| Formula | Functional | Remark | Result |
|---|---|---|---|
| cubic GaSb(110) grown on cubic Si(110), coincidence cell 2 | r2SCAN+rVV10 | - | work of separation 1.67 J/m^2; shortest interfacial contact distance 2.37 angstrom; interface dipole potential step ΔV -0.575 eV |
| TiO$_{2}$(110) [P4$_{2}$/mnm] grown on rhombohedral Th$_{3}$N$_{4}$(0001) | r2SCAN+rVV10 | - | work of separation 1.74 J/m^2; shortest interfacial contact distance 1.82 angstrom; interface dipole potential step ΔV 1.09 eV |
| body-centered tetragonal In(101) grown on tetragonal TiAl(110), coincidence cell 4 | r2SCAN+rVV10 | - | work of separation 1.99 J/m^2; shortest interfacial contact distance 2.85 angstrom; ΔΦ (film relative to the substrate) -0.177 eV |
| cubic ZrOS(110) grown on cubic SrTiO$_{3}$(110) | r2SCAN+rVV10 | - | work of separation 1.52 J/m^2; shortest interfacial contact distance 2.08 angstrom; interface dipole potential step ΔV 1.82 eV |
| tetragonal Bi$_{2}$OS$_{2}$(001) grown on orthorhombic BaH$_{2}$(100) | r2SCAN+rVV10 | - | work of separation 0.824 J/m^2; shortest interfacial contact distance 2.40 angstrom; interface dipole potential step ΔV 0.874 eV |
| bcc Ta(110) grown on hexagonal CuI(10$\bar{1}$0) | r2SCAN+rVV10 | this method failed a lab check: work of separation | work of separation 2.33 J/m^2 |
| tetragonal WSi$_{2}$(110) grown on monoclinic LaNbO$_{4}$(010), coincidence cell 2 | r2SCAN+rVV10 | this method failed a lab check: work of separation | work of separation 1.13 J/m^2 |
| rhombohedral Ba$_{3}$Nb$_{2}$O$_{8}$(0001) grown on trigonal La$_{2}$O$_{2}$Se(0001), coincidence cell 2 | r2SCAN+rVV10 | - | work of separation 0.584 J/m^2; shortest interfacial contact distance 2.43 angstrom; interface dipole potential step ΔV -2.04 eV |
| hexagonal Be(10$\bar{1}$0) grown on β-NaN$_{3}$(01$\bar{1}$2) | r2SCAN+rVV10 | this method failed a lab check: work of separation | work of separation 0.615 J/m^2 |
| cubic MgPd(111) grown on wurtz-stannite Cu$_{2}$HgSiSe$_{4}$(010) | r2SCAN+rVV10 | this method failed a lab check: work of separation | work of separation 1.31 J/m^2 |
| hexagonal Ba$_{4}$Ta$_{2}$O$_{9}$(10$\bar{1}$0) grown on sulvanite-type Cu$_{3}$TaTe$_{4}$(110) | r2SCAN+rVV10 | - | work of separation 0.574 J/m^2; shortest interfacial contact distance 1.87 angstrom; interface dipole potential step ΔV -1.87 eV |
| tetragonal SnF$_{4}$(001) grown on InSe(0001) [P$\bar{6}$m2] | r2SCAN+rVV10 | - | work of separation 0.163 J/m^2; shortest interfacial contact distance 2.94 angstrom; interface dipole potential step ΔV 1.44 eV |
| P-3m1 ThCu2P2(10-11) on P63/mmc MoTe2(0001), fit 2 | r2SCAN+rVV10 | - | work of separation 0.520 J/m^2; shortest interfacial contact distance 2.86 angstrom; interface dipole potential step ΔV -0.165 eV |
| orthorhombic Au$_{2}$O$_{3}$(010) grown on orthorhombic YAlO$_{3}$(001) | r2SCAN+rVV10 | - | work of separation 2.44 J/m^2; shortest interfacial contact distance 2.00 angstrom; interface dipole potential step ΔV 0.155 eV |
| orthorhombic AlInN2(010) [wurtzite (10-10)]/orthorhombic perovskite LaCrO3(110) | r2SCAN+rVV10 | - | work of separation 1.82 J/m^2; shortest interfacial contact distance 2.13 angstrom; interface dipole potential step ΔV 1.08 eV |
| pyrite-type RuTe$_{2}$(111) grown on hexagonal MoSe$_{2}$(0001) | r2SCAN+rVV10 | - | work of separation 0.399 J/m^2; shortest interfacial contact distance 3.45 angstrom; interface dipole potential step ΔV 0.0383 eV |
| tetragonal Th$_{2}$N$_{2}$Te(101) grown on rhombohedral Tl$_{2}$O(0001) | r2SCAN+rVV10 | - | work of separation 0.456 J/m^2; shortest interfacial contact distance 3.35 angstrom; interface dipole potential step ΔV -0.625 eV |
| cubic ZnS(110) grown on cubic CeO$_{2}$(110) | r2SCAN+rVV10 | - | work of separation 1.26 J/m^2; shortest interfacial contact distance 1.97 angstrom; interface dipole potential step ΔV 2.50 eV |
| fcc Al(110) grown on trigonal Si$_{3}$N$_{4}$(10$\bar{1}$0) | r2SCAN+rVV10 | this method failed a lab check: work of separation | work of separation 2.48 J/m^2 |
| cubic NaCl(100) grown on tetragonal SmSF(001) | r2SCAN+rVV10 | - | work of separation 0.641 J/m^2; shortest interfacial contact distance 2.66 angstrom; interface dipole potential step ΔV -1.65 eV |
| fcc Ag(100) grown on cubic Gd$_{2}$O$_{3}$(110) | r2SCAN+rVV10 | this method failed a lab check: work of separation | work of separation 0.887 J/m^2 |
| tetragonal Sr$_{4}$P$_{2}$O(001) grown on tetragonal PtS(101) | r2SCAN+rVV10 | - | work of separation 1.31 J/m^2; shortest interfacial contact distance 2.51 angstrom; interface dipole potential step ΔV -2.34 eV |
| orthorhombic NiSi(011) grown on hexagonal NiSb(10$\bar{1}$0) | r2SCAN+rVV10 | - | work of separation 2.36 J/m^2; shortest interfacial contact distance 2.30 angstrom; ΔΦ (film relative to the substrate) 0.0331 eV |
| cubic Cs$_{2}$SnCl$_{6}$(110) grown on cubic GaSb(110) | r2SCAN+rVV10 | - | work of separation 0.375 J/m^2; shortest interfacial contact distance 2.25 angstrom; interface dipole potential step ΔV -0.0771 eV |